## splitting of Ir(CH2CHCH2)(CO)2* into Ir(CH2CHCH2)(CO)* + CO* on the mixed aluminum/iridium-terminated IrAl(110) surface
r2SCAN+rVV10//rev-vdW-DF2 results
remark: the same calculation in rev-vdW-DF2 missed its lab check
activation energy from the adsorbed reactant: 0.26 eV

## amorphous HfO2 with 6.7 OH/nm², reaction [C4H10O3Si]H* + HfCp(NMe2)3 → [C4H10O3Si]Hf(C5H5)(NMe2)2* + HNMe2 (HfCp(NMe2)3 = (cyclopentadienyl)tris(dimethylamido)hafnium) at a full inhibitor layer of butyltrihydroxysilane (bound by Si(nBu)(OH)3 + OH* → SiC4H11O3* + H2O; 4.2 per nm²), less one molecule per cell,, 1.19 nm² of surface per supercell
ωB97M-V//r2SCAN+rVV10 results
remark: not checked against measurements; an unconfirmed saddle; one patch of a glass that a learned potential made; the reference layer relaxed to a lower form
ΔE_TS (vs. separated reactants): -0.80 eV
activation barrier relative to the adsorbed state: 0.28 eV